compound  symmetry  case  method  remark  result  expt.
rock-salt ThS  -  -  MACE-MPA-0 (machine-learned potential)  -  shear modulus (Hill average) 44.62 GPa; Young's modulus (Hill average) 118.5 GPa; elastic constant C11 264.9 GPa; elastic constant C12 38.98 GPa; elastic constant C44 21.16 GPa; Poisson's ratio (Hill average) 0.327  -
CuAu-ordered In<sub>0.5</sub>Ga<sub>0.5</sub>Sb  -  -  GGA-PBEsol  -  lattice constant a 4.462 Å; lattice constant c 6.340 Å; density 5.632 g/cm³; mean distance to the nearest neighbour 2.707 Å  -
La2YLuO6  P3m1  -  MACE-MPA-0 (machine-learned potential)  -  lowest optical phonon at the zone centre (negative if imaginary) 50.17 cm⁻¹  -
YCI  -  atomically thin sheet, uniaxial ΔL/L<sub>0</sub> = +4.5% along the in-plane direction orthogonal to a shortest lattice vector  revPBE  -  density of states within about 0.2 eV of the Fermi level 0.317 states/eV per atom  -
ordered WS<sub>0.75</sub>Se<sub>1.25</sub>  P3m1  ordered P3m1 structure with 10% unlike-atom pairs  GGA-PBE  doubtful: it includes the strain energy of another functional's geometry  energy relative to the P3m1 order with 30% unlike pairs 3.883 meV/atom  -
Eu<sub>3</sub>GaO  Pm-3m  uniaxial [111] strain of -1.5%  SevenNet-0 (machine-learned potential)  -  energy relative to the unstrained cell 1.073 meV/atom; uniaxial stress, positive in tension -0.939 GPa  -
Pb<sub>4</sub>Zr<sub>2</sub>Sb<sub>2</sub>O<sub>13</sub>  Imm2  at 3 GPa  HSE06@PBE  -  theoretical band gap 2.52 eV  -
Al6Sb5As  Pm  -1.5% uniaxial strain along [100]  r2SCAN meta-GGA  -  mean electron effective mass 0.21 electron masses  -
Cs2LiLuCl6  R-3m  -  MACE-MPA-0 (machine-learned potential)  -  formation energy -2.25 eV per atom  -
WO3  Cmcm  -2% uniaxial strain along [100]  r2SCAN meta-GGA  without LO-TO splitting  highest zone-center phonon frequency 1007 cm⁻¹  -
wurtzite MgTe  -  biaxially strained by +1% in the (0001) plane, cell otherwise fixed  GGA-PBE  -  theoretical smallest direct gap 2.251 eV  unstrained MgTe (β, wurtzite, P63mc): band gap = 3.49 eV (direct)
La<sub>2</sub>FeAlO<sub>6</sub>  C2/m  -  GGA-PBE  -  formation energy -2.82 eV per atom  -
YGaInN<sub>3</sub>  P3m1  at the lattice parameters of YScInN<sub>3</sub>  GGA-PBEsol  -  theoretical band gap 0.91 eV  -
Hg4MgTe5  Imm2  -  MACE-MPA-0+D3(BJ) (machine-learned potential)  -  volume 34.9 Å³ per atom  -
Mo<sub>3</sub>Mn<sub>3</sub>IrPt  Pm  -  vdW-DF-C09  doubtful: it includes the strain energy of another functional's geometry  formation energy -0.09 eV per atom  -
Cu<sub>2</sub>AuBi  F-43m  -  GGA-PBEsol  doubtful: the k-mesh, or the interpolation on it, may be too coarse  density of states within about 0.2 eV of the Fermi level 0.473 states/eV per atom; mean Fermi velocity 7.371 10⁵ m/s  -